Computed values

* the reaction SiI2N(CH3)2* → N(CH3)2* + SiI2* on Si-terminated NbSi2(10-12): harmonic transition-state theory on RPBE//rev-vdW-DF2 decadic logarithm of the forward rate coefficient in s⁻¹ at 200 °C 7.7, decadic logarithm of the forward rate coefficient in s⁻¹ at 300 °C 8.6, decadic logarithm of the forward rate coefficient in s⁻¹ at 400 °C 9.3
* wurtzite AlN with B on 4.17% of the cation sites and La on 4.17% of the cation sites, stress-free, one quasi-random Al44B2La2N48 cell: DFT-r2SCAN (remark: the same calculation in r2SCAN+rVV10 missed its lab check) ε∞ (E ⊥ c) 4.48, high-frequency dielectric constant parallel to the c axis 4.62
* low-density amorphous InGaZnO4 (5.24 g/cm³), O atom (bonded to 2 Ga and 1 Zn; 3.43 Å from the defect) at interstitial H (charge -1; as a hydroxyl; nearest metals Ga at 2.4 Å, Zn at 2.5 Å, Ga at 2.6 Å, Zn at 2.6 Å and Zn at 3.0 Å): LAK on r2SCAN geometries (remark: such values missed their lab check; a learned potential made the glass; metals trap two of the electrons, and in HSE06 such forms are almost never as stable as charge +1; includes a lasting rearrangement of the glass) ¹⁷O C_Q -3.75 MHz
* Mo(C6H6)2-treated amorphous Al2O3 (7.2 OH/nm², Mo(C6H6) adsorbed, C6H6 released), reaction Mo(C6H6)* + H2 → Mo(H2)* + C6H6 (with the co-reactant's H-H bond parted), simulation cell cross-section 1.11 nm²: optB88-vdW//r2SCAN+rVV10 (remark: not checked against measurements; its electronic state is in doubt; one patch of a glass that a learned potential made; the adsorbed product is no minimum; the precursor's own reaction is doubtful; the slab has a lower form) ΔEr for forming the adsorbed products from the non-interacting reactants 0.68 eV, desorption energy of the gaseous by-product 0.80 eV
* an isolated pair of neutral Mg and Ir atoms, lowest electronic state found, classical scattering by the repulsive part of the potential, Mg striking Ir at rest, by laboratory energy: scalar-relativistic r2SCAN (remark: not checked against measurements) Sn at 113 eV 84.1 eV Å², Sn at 338 eV 155 eV Å², Sn at 1126 eV 268 eV Å², Sn at 3379 eV 404 eV Å²
* the aqueous cleavage of the Si-O bond of SiH(SiH3)2-OH (a cluster model of silicon) by HF, 3 further explicit waters, etchant at 1 mol/L, associative path: LC-ωPBE-D3(BJ)/SMD//B3LYP-D4 (remark: this method missed its lab check; the change with temperature is unreliable) log10 of the Eyring rate constant per bond (s⁻¹) at 80 °C and 1 M etchant 2.4
* surface reaction SiClN(C(CH3)(NCH(CH3)2))(CH(CH3)2)(ads) → iPr-amd(ads) + SiCl(ads) on NiSi2(111) with Si termination, iPr-amd: N,N'-diisopropylacetamidinate: optB88-vdW//rev-vdW-DF2 (remark: the same calculation in rev-vdW-DF2 missed its lab check; the barrier may be too low, as DFT didn't follow the whole path) Ea from the adsorbed reactant 0.67 eV
* OH-terminated amorphous Ta2O5 (4.7 OH nm⁻²), reaction O-[C5H13O2Si]* + HfCl4 → O-HfCl3* + [C5H13O2Si]Cl at a full inhibitor layer of trimethoxy(propyl)silane (bound by Si(nPr)(OMe)3 + H* → SiC5H13O2* + CH4O; 1.6 per nm²), less one molecule per cell,, simulation cell cross-section 1.27 nm²: rev-vdW-DF2//r2SCAN+rVV10 (remark: not checked against measurements; one patch of a glass that a learned potential made; the slab has a lower form) transition-state energy relative to the separated reactants 0.93 eV, reaction barrier from the adsorbed state 2.46 eV, ΔEr for forming the adsorbed products from the non-interacting reactants -0.74 eV, ΔE, separated reactants → separated products 0.12 eV
* Pca2₁ ZrO2, (101) film, 0% biaxial strain, single domain, axis 1 = long axis, axis 3 ∥ P (fluorite reference): DFT-PBEsol (remark: not checked against measurements) second-order elastic constant C11 368 GPa, second-order elastic constant C22 376 GPa, second-order elastic constant C33 364 GPa, second-order elastic constant C23 126 GPa, second-order elastic constant C13 113 GPa, second-order elastic constant C12 147 GPa
* CH3CH2CHCH2_ads on iridium (111): rev-vdW-DF2 shortest interfacial C–Ir bond, adsorbate C to surface Ir 2.14 Å, max. C-C bond length (adsorbate) 1.53 Å
* β-ZrF4(100) bearing one additional ZrF4 unit, reaction Zr(Me2amd)* + 3 F* → ZrF3(Me2amd)(g) (Me2amd = N,N'-dimethylacetamidinate) at the added Zr atom (originally bonded to 6 F), 1.54 nm^2 surface supercell: RPBE//r2SCAN+rVV10 (remark: not checked against measurements) E_des of the etch product -0.01 eV
* m-Hf0.5Zr0.5O2 (100) slab in vacuum (P21/c, 6 cation layers), Hf and Zr ordered on alternate planes, bare slab with its in-plane cell relaxed, areas taken before relaxation: r2SCAN+rVV10 (remark: not checked against measurements) average cation Bader charge in cation layer 1 from the surface (averaged over both surfaces) 2.57 e, average cation Bader charge in cation layer 2 from the surface (averaged over both surfaces) 2.65 e, average cation Bader charge in cation layer 3 from the surface (averaged over both surfaces) 2.66 e
* the gas-phase dissociative ionization e⁻ + GeFBr2 → GeFBr + Br⁺ + 2 e⁻: ωB97M-V//ωB97X-D3(BJ) (remark: not checked against measurements) 0 K thermochemical threshold energy 12.91 eV
* isolated neutral Si–Fe diatomic system, lowest electronic state found, classical scattering, repulsive part of the potential, vs. center-of-mass energy: scalar-relativistic MP2 (remark: not checked against measurements; far from CCSD(T), as second order isn't enough) MTCS at 100 eV 2.84 Å², MTCS at 300 eV 1.74 Å², MTCS at 1000 eV 0.841 Å², MTCS at 3000 eV 0.384 Å²
* reaction AlH(Me-amd)* → Al(Me-amd)* + H* on Al-terminated RuAl(100), Me-amd: N,N'-dimethylacetamidinate: r2SCAN+rVV10//rev-vdW-DF2 (remark: this method puts whole depositions too far uphill) surface reaction energy ΔE, each adsorbate in its own cell 0.82 eV
* O vacancy with added H near the amorphous HfO2/amorphous In3GaZn2O8 interface, distance from interface 1 into the amorphous HfO2: 0.8 Å: DFT-HSE06 (remark: one site in one model; one charge is only metastable; the passivant doesn't stay bonded at the defect; the defect moves or rebonds away from this site; this method missed its lab check) Et − Ev (+3/+1), a-In3GaZn2O8 2.75 eV